DFT results

formula & space group & system & theory & remark & isotropic ¹⁷⁷Hf hyperfine coupling a [MHz] & axial ¹⁷⁷Hf hyperfine coupling b (A∥ = a + 2b) [MHz] \\
\hline
monoclinic HfO2 & P21/c & Sr on Hf's site next to W on Hf's site, charge +1, spin 1/2, about C1 symmetry, nucleus: Hf with 7 O at 2.01 to 2.49 Å, 2.03 Å from the atom with the most spin & r2SCAN on HSE06 geometries & this charge is never the stable one; the isotropic part lacks core polarization & -20.3 & -0.80 \\
zircon-type HfSiO$_4$ & - & silicon–silicon complex (Si$_\text{Hf}$–Si$_\text{Hf}$), charge +1, spin 1/2, about C1 symmetry, nucleus: Hf with 8 O at 1.98 to 2.35 Å, 2.35 Å from the atom with the most spin & r2SCAN on HSE06 geometries & the isotropic part lacks core polarization & -11.8 & -0.49 \\
HfZrO$_4$ & Pc, no. 7 & tungsten–fluorine complex (W$_\text{Hf}$–F$_\text{O}$), polar orthorhombic phase, Hf and Zr in alternate (001) planes, charge +1, spin 1, on the O site with 2 Hf and 1 Zr at a mean 2.11 Å, about C1 symmetry, nucleus: Hf with 7 O at 2.05 to 2.26 Å, 3.48 Å from the atom with the most spin & HSE06 & hardly checked against measurements for such a metal; the isotropic part lacks core polarization & 6.78 & 0.34 \\
w-AlN & - & zirconium–hafnium complex (Zr$_\text{Al}$–Hf$_\text{Al}$), charge -1, spin 1/2, about Cs symmetry, nucleus: Hf with 5 N at 2.08 to 2.86 Å, part of the defect, 2.78 Å from the atom with the most spin & r2SCAN on HSE06 geometries & hardly checked against measurements for such a metal; the isotropic part lacks core polarization & 42.4 & 12.7 \\